With ωB97M-V//ωB97X-D3(BJ), we obtain for gas-phase negative ion formation via e⁻ + As2H4 → AsH2AsH⁻ + H (parent molecule: diarsane) (remark: not checked against measurements) a thermochemical threshold at 0 K of 1.52 eV. Calculations on the gas-phase dissociative ionization e⁻ + Mg(vinyl)Cl → MgCl + C2H3⁺ + 2 e⁻ with PBE0-D3(BJ)//ωB97X-D3(BJ) (remark: not checked against measurements) yield a thermochemical threshold at 0 K of 11.56 eV. Calculations on dissociative ionization of gaseous MoO2Br2 into MoO2Br + Br⁺ + 2 e⁻ by electron impact with r2SCAN-D4//ωB97X-D3(BJ) (remark: not checked against measurements) yield a thermochemical threshold at 0 K of 15.60 eV. With r2SCAN-D4//ωB97X-D3(BJ), we obtain for the gas-phase ion-pair formation e⁻ + SiEtF3 → SiEtF2⁺ + F⁻ + e⁻ (remark: not checked against measurements) a thermochemical threshold at 0 K of 11.19 eV. Calculations on the dissociative attachment process e + SiH2ClI → I⁻ + SiH2Cl in the gas phase with r2SCAN-D4//ωB97X-D3(BJ) (remark: not checked against measurements) yield a thermochemical threshold at 0 K of 0.06 eV. With ωB97M-V//ωB97X-D3(BJ), we obtain for the gas-phase dissociative electron attachment e⁻ + WCpH → WCp + H⁻ (remark: not checked against measurements; a ground state's spin is unsure; a structure keeps a stray imaginary mode) a thermochemical threshold at 0 K of 2.86 eV. Calculations on the gas-phase dissociative electron attachment e⁻ + GaMe3(NHMe2) → GaMe2(NHMe2)⁻ (as loosely held pieces) + CH3 with B2GP-PLYP-D3(BJ)//ωB97X-D3(BJ) (remark: not checked against measurements) yield a thermochemical threshold at 0 K of 2.84 eV. With CCSD(T)//ωB97X-D3(BJ), we obtain for neutral loss of H2O on electron ionization of gaseous BF3(OH2) (products: BF3⁺ + H2O + 2 e⁻) (remark: not checked against measurements) a thermochemical threshold at 0 K of 15.91 eV. Calculations on the gas-phase dissociative ionization e⁻ + AlH(NMe3) → Al(NMe3) + H⁺ + 2 e⁻ with CCSD(T)//ωB97X-D3(BJ) (remark: not checked against measurements) yield a thermochemical threshold at 0 K of 16.75 eV. With r2SCAN-D4//ωB97X-D3(BJ), we obtain for the gas-phase dissociative electron attachment e⁻ + AlH2(SiMe3) → AlH(SiMe3)⁻ + H (remark: not checked against measurements) a thermochemical threshold at 0 K of 2.22 eV. With ωB97M-V//ωB97X-D3(BJ), we obtain for the gas-phase dissociative ionization e⁻ + GaH(NMe2)2 → GaH(NMe2)⁺ + NMe2 + 2 e⁻ (remark: not checked against measurements) a thermochemical threshold at 0 K of 9.72 eV. With B2GP-PLYP-D3(BJ)//ωB97X-D3(BJ), we obtain for the gas-phase dissociative ionization e⁻ + GeHMeCl2 → GeMeCl2⁺ + H + 2 e⁻ (remark: not checked against measurements) a thermochemical threshold at 0 K of 10.98 eV. With r2SCAN-D4//ωB97X-D3(BJ), we obtain for the gas-phase dissociative electron attachment e⁻ + SiMe2I → SiMeI⁻ + CH3 (remark: not checked against measurements) a thermochemical threshold at 0 K of 1.14 eV. With PBE0-D3(BJ)//ωB97X-D3(BJ), we obtain for the gas-phase dissociative electron attachment e⁻ + BCl(NMe2) → BCl + NMe2⁻ (remark: not checked against measurements) a thermochemical threshold at 0 K of 3.49 eV. Calculations on neutral loss of OH on electron ionization of gaseous SiOCl(OH) (products: SiOCl⁺ + OH + 2 e⁻) with B2GP-PLYP-D3(BJ)//ωB97X-D3(BJ) (remark: not checked against measurements) yield a thermochemical threshold at 0 K of 14.45 eV. With ωB97M-V//ωB97X-D3(BJ), we obtain for the gas-phase dissociative ionization e⁻ + GaH2(OiPr) → GaH2 + OiPr⁺ (rearranged) + 2 e⁻ (remark: not checked against measurements) a thermochemical threshold at 0 K of 9.59 eV. With CCSD(T)//ωB97X-D3(BJ), we obtain for the gas-phase dissociative ionization e⁻ + Zr(OMe)3 → Zr(OMe)2 + OCH3⁺ (rearranged) + 2 e⁻ (remark: not checked against measurements; a ground state's spin is unsure) a thermochemical threshold at 0 K of 12.37 eV. Calculations on the dissociative attachment process e + HOCl → Cl⁻ + OH in the gas phase with ωB97M-V//ωB97X-D3(BJ) (remark: not checked against measurements) yield a thermochemical threshold at 0 K of -1.21 eV. Calculations on the gas-phase ion-pair formation e⁻ + Ta(CH2Ph)Cl4 → Ta(CH2Ph)Cl3⁺ + Cl⁻ + e⁻ with B2GP-PLYP-D3(BJ)//ωB97X-D3(BJ) (remark: not checked against measurements) yield a thermochemical threshold at 0 K of 6.53 eV. Calculations on the gas-phase dissociative electron attachment e⁻ + Zr(NMe2)(OH)3 → Zr(OH)3⁻ + NMe2 with r2SCAN-D4//ωB97X-D3(BJ) (remark: not checked against measurements) yield a thermochemical threshold at 0 K of 3.28 eV. Calculations on the gas-phase dissociative ionization e⁻ + SiMe2Cl → SiMeCl⁺ + CH3 + 2 e⁻ with CCSD(T)//ωB97X-D3(BJ) (remark: not checked against measurements) yield a thermochemical threshold at 0 K of 10.98 eV. With ωB97M-V//ωB97X-D3(BJ), we obtain for electron-impact ion-pair formation from gas-phase GeCl3(O2CH) yielding GeCl3⁻ and rearranged O2CH⁺ (remark: not checked against measurements) a thermochemical threshold at 0 K of 7.40 eV. With PBE0-D3(BJ)//ωB97X-D3(BJ), we obtain for the gas-phase dissociative ionization e⁻ + Ir(MeCp)(chd) → Ir(chd) + MeCp⁺ + 2 e⁻ (chd: 1,3-cyclohexadiene) (remark: not checked against measurements; a ground state's spin is unsure) a thermochemical threshold at 0 K of 13.34 eV. Calculations on the gas-phase dissociative ionization e⁻ + SnH(NH2) → SnH⁺ + NH2 + 2 e⁻ with B2GP-PLYP-D3(BJ)//ωB97X-D3(BJ) (remark: not checked against measurements) yield a thermochemical threshold at 0 K of 10.45 eV.